Calculated properties

Q: What does r²SCAN give for C15 TiCo$_{2}$ (Fd$\bar{3}$m)?
A: The density is 7.36 g/cm³, the energy above competing phases is 48 meV/atom, the cohesive energy is 4.94 eV/atom and the states at Fermi level is 0.72 per eV per atom.

Task: estimate the r²SCAN+rVV10 result for monoclinic Tl$_{2}$HfSe$_{3}$ (thallium hafnium selenide) (P2$_{1}$/m).
Answer: density 8.22 g/cm³, energy above competing phases -10 meV/atom and cohesive energy 4.28 eV/atom

Task: estimate the r²SCAN+rVV10 result for Pb3O2(OH)2 (P-421c).
Answer: density 7.81 g/cm³, energy above competing phases -7 meV/atom and cohesive energy 4.03 eV/atom
In the lab, it shows a density of 7.592 g/cm³ (given as specific gravity).

Q: What does LDA give for cubic Ca-Cu compound CaCu (Pm$\bar{3}$m)?
A: The density is 4.30 g/cm³ and the states at Fermi level is 0.71 per eV per atom.
Measurements on CaCu (α, Pnma) find a density of 3.52 g/cm³ (X-ray diffraction).

Q: What does r²SCAN give for B2O3 (R3)?
A: The density is 1.83 g/cm³, the energy above competing phases is 46 meV/atom and the cohesive energy is 6.68 eV/atom.
Experiment gives B2O3 (amorphous) a density of 1.84 g/cm³ (commercial glass, from specific gravity). Experiment gives B2O3 (phase not stated) a cohesive energy of 3145.7 kJ/mol (298 K, standard enthalpy of atomisation).

Q: What does r²SCAN+rVV10 give for tetragonal K$_{2}$ZnSiSe$_{4}$ (I$\bar{4}$)?
A: The density is 3.71 g/cm³, the energy above competing phases is 26 meV/atom and the cohesive energy is 3.42 eV/atom.

Task: estimate the r²SCAN result for hexagonal AcRu$_{3}$Si$_{2}$ (actinium ruthenium silicide) (P6/mmm).
Answer: density 9.47 g/cm³, energy above competing phases 95 meV/atom, cohesive energy 5.94 eV/atom and states at Fermi level 0.25 per eV per atom

Q: What does r²SCAN+rVV10 give for tetragonal Mg$_{3}$TeF$_{4}$ (P$\bar{4}$m2)?
A: The density is 3.36 g/cm³, the energy above competing phases is 154 meV/atom and the cohesive energy is 4.44 eV/atom.

Task: estimate the r²SCAN+rVV10 result for orthorhombic LaBiO$_{2}$Te (Cmcm).
Answer: density 8.02 g/cm³, energy above competing phases 20 meV/atom and cohesive energy 5.17 eV/atom

Q: What does optB86b-vdW give for ilmenite TiSnO$_{3}$?
A: The density is 4.62 g/cm³.

Task: estimate the r²SCAN result for monoclinic Li$_{2}$TlBi$_{3}$F$_{16}$ (lithium thallium bismuth fluoride) (P2).
Answer: density 6.40 g/cm³, energy above competing phases 42 meV/atom and cohesive energy 3.62 eV/atom

Q: What does r²SCAN+rVV10 give for rhombohedral CaSn$_{3}$As$_{4}$ (calcium tin arsenide) (R$\bar{3}$m)?
A: The density is 6.06 g/cm³, the cohesive energy is 3.50 eV/atom and the states at Fermi level is 0.18 per eV per atom.

Task: estimate the r²SCAN result for rhombohedral NaLa$_{2}$Zn$_{5}$Br$_{2}$ (sodium lanthanum zinc bromide) (R$\bar{3}$m).
Answer: density 5.73 g/cm³, energy above competing phases 41 meV/atom, cohesive energy 2.78 eV/atom and states at Fermi level 0.19 per eV per atom

Task: estimate the r²SCAN+rVV10 result for monoclinic RhPoBr (C2/m).
Answer: density 8.38 g/cm³, energy above competing phases -37 meV/atom and cohesive energy 3.67 eV/atom

Q: What does r²SCAN give for K2AgNbO4 (Amm2)?
A: The density is 4.34 g/cm³ and the cohesive energy is 4.85 eV/atom.

Task: estimate the vdW-DF-cx result for CsCl-type LiAu (Pm-3m).
Answer: density 11.56 g/cm³ and states at Fermi level 0.24 per eV per atom

Q: What does r²SCAN give for orthorhombic Zr$_{3}$P (zirconium phosphide) (Pnma)?
A: The density is 6.35 g/cm³, the energy above competing phases is 19 meV/atom, the cohesive energy is 6.04 eV/atom and the states at Fermi level is 0.81 per eV per atom.

Task: estimate the r²SCAN result for orthorhombic Y-Ir-Al compound Y$_{2}$Ir$_{3}$Al$_{9}$ (Cmcm).
Answer: density 7.16 g/cm³, energy above competing phases -143 meV/atom, cohesive energy 5.37 eV/atom and states at Fermi level 0.32 per eV per atom

Task: estimate the r²SCAN+rVV10 result for tetragonal NaMgPO$_{4}$ (I$\bar{4}$).
Answer: density 2.50 g/cm³, energy above competing phases 100 meV/atom and cohesive energy 5.20 eV/atom

Task: estimate the r²SCAN result for monoclinic CsSb$_{2}$F$_{7}$ (P2) (NM calculation).
Answer: density 3.91 g/cm³ and cohesive energy 3.79 eV/atom

Q: What does r²SCAN give for trigonal KIrSeS (P3m1)?
A: The density is 6.53 g/cm³, the energy above competing phases is -32 meV/atom and the cohesive energy is 4.17 eV/atom.

Q: What does optB88-vdW give for orthorhombic Hg$_{2}$NbMoSe$_{4}$ (mercury niobium molybdenum selenide) (Pmm2)?
A: The density is 7.83 g/cm³ and the states at Fermi level is 0.52 per eV per atom.

Q: What does r²SCAN give for hexagonal PrYCl$_{6}$ (praseodymium yttrium chloride) (P$\bar{6}$)?
A: The density is 3.66 g/cm³ and the energy above competing phases is 17 meV/atom.

Task: estimate the r²SCAN+rVV10 result for Li2IrPt (P-6m2).
Answer: density 12.55 g/cm³, energy above competing phases 19 meV/atom, cohesive energy 4.63 eV/atom and states at Fermi level 0.49 per eV per atom

Q: What does r²SCAN+rVV10 give for cubic SnI$_{4}$ (tin iodide) (P$\bar{4}$3m)?
A: The density is 4.62 g/cm³, the energy above competing phases is 31 meV/atom and the cohesive energy is 2.23 eV/atom.
In experiments on SnI4 (Pa-3), the cohesive energy is 1.91 eV per atom (heats of formation). In experiments on SnI4 (cubic, Pa-3), the density is 4.5 g/cm³.

Q: What does r²SCAN give for rhombohedral CdSnF$_{6}$ (cadmium tin fluoride) (R$\bar{3}$)?
A: The density is 4.78 g/cm³, the energy above competing phases is -72 meV/atom and the cohesive energy is 3.85 eV/atom.

Task: estimate the r²SCAN result for orthorhombic Ra$_{2}$SrHf$_{3}$O$_{9}$ (radium strontium hafnium oxide) (Fmmm).
Answer: density 9.22 g/cm³, energy above competing phases 13 meV/atom and cohesive energy 6.88 eV/atom

Q: What does r²SCAN+D4 give for HgScSI (Pmmn)?
A: The density is 5.43 g/cm³.

Task: estimate the r²SCAN result for Ti2GaN (P63/mmc).
Answer: density 5.75 g/cm³, energy above competing phases -47 meV/atom and states at Fermi level 0.41 per eV per atom
As measured, it has a density of 5.75 g/cm³ (hexagonal, calculated from lattice parameters).

Task: estimate the r²SCAN+rVV10 result for orthorhombic Rb$_{2}$PdPt$_{2}$Te$_{4}$ (rubidium palladium platinum telluride) (Fmmm).
Answer: density 6.95 g/cm³, energy above competing phases 34 meV/atom and cohesive energy 3.83 eV/atom

Q: What does r²SCAN+rVV10 give for rock-salt TlI?
A: The density is 6.55 g/cm³, the energy above competing phases is 20 meV/atom and the cohesive energy is 2.61 eV/atom.
In the lab, TlI (Cmcm) shows a density of 7.1 g/cm³ (298 K) and a cohesive energy of 425 kJ/mol (heats of formation).

Task: estimate the r²SCAN result for trigonal Li$_{7}$B$_{2}$ (lithium boride) (P$\bar{3}$m1).
Answer: density 0.78 g/cm³, energy above competing phases 34 meV/atom, cohesive energy 2.68 eV/atom and states at Fermi level 0.34 per eV per atom